DFT results

CdPbTeSO6 (Pm, no. 6) | r²SCAN (remark: doubtful: it includes the strain energy of another functional's geometry) | mixing energy relative to PbCdS2O6 and PbCdTe2O6 in the Pm structure 1.156 meV atom⁻¹